formula & system & theory & remark & result \\
\hline
Si(110)/SiO₂ interface & Si dangling bond (backed by three Si, a centre of the Pb family) near the interface, 0.7 Å into the Si from interface 2, total charge 0, reaction: Si• + H2O → Si-OH + H & HSE06 + transition-state theory with a kT/h prefactor & one path at one site in one model; the bonds that change differ from those named; the released atom ends up bonded, not free; the products have a lower arrangement; not checked against measurements & log10 of the zero-point-corrected reverse rate per second (at 125 °C) 6.8; log10 of the zero-point-corrected reverse rate per second (at 400 °C) 9.5 \\
the gas-phase dissociative ionization e⁻ + Nb(O)H → NbO + H⁺ + 2 e⁻ & - & PBE0-D3(BJ)//ωB97X-D3(BJ) & not checked against measurements & thermochemical threshold energy at 0 K 16.22 eV \\